{"compound": "Cs3AgMoWO8", "space_group": "P3m1", "method": "LDA", "remark": "doubtful: it includes the strain energy of another functional's geometry", "formation energy [eV/atom]": -2.14}
{"compound": "CaIrB", "space_group": "P-6m2", "method": "PET-OMat-S (machine-learned potential)", "formation energy [eV/atom]": -0.49}
{"compound": "CaCd3O4", "space_group": "Pmmm", "method": "PBEsol", "formation energy [eV/atom]": -1.57}
{"compound": "KNaLi2Se2", "space_group": "P4mm", "method": "WC", "formation energy [eV/atom]": -1.18}
{"compound": "Pb5S3Se2", "space_group": "R-3m", "method": "PET-MAD-S 1.6 (machine-learned potential)", "formation energy [eV/atom]": -0.70}
{"compound": "TaAs2", "space_group": "P6422", "method": "optB88-vdW", "formation energy [eV/atom]": 0.01}
{"compound": "KIn4I5", "space_group": "I4/m", "method": "r²SCAN", "formation energy [eV/atom]": -0.86}
{"compound": "BiAsSe3", "space_group": "R3m", "method": "rVV10", "formation energy [eV/atom]": -0.22}
{"compound": "MgLaPtAu", "space_group": "R3m", "method": "PBEsol", "formation energy [eV/atom]": -0.83}
{"compound": "Rb2TeO4", "space_group": "I-42m", "method": "SCAN+rVV10", "formation energy [eV/atom]": -1.50}
{"compound": "HfZrRh6", "space_group": "P4/mmm", "method": "BLYP", "formation energy [eV/atom]": -0.74}
{"compound": "MgIn2", "space_group": "C2/c", "method": "HSE06", "remark": "doubtful: it includes the strain energy of another functional's geometry", "formation energy [eV/atom]": -0.06}
{"compound": "BaSrPdMg", "space_group": "R3m", "method": "r2SCAN+SOC", "formation energy [eV/atom]": -0.34}
{"compound": "Mg3Mn3Se4Te2", "space_group": "P3m1", "method": "PBEsol", "remark": "not the ground state", "formation energy [eV/atom]": -0.57}
{"compound": "InB4P5", "space_group": "R3m", "method": "SOGGA", "formation energy [eV/atom]": -0.20}
{"compound": "Zr3HfCN3", "space_group": "P4mm", "method": "AM05", "remark": "doubtful: it includes the strain energy of another functional's geometry", "formation energy [eV/atom]": -1.61}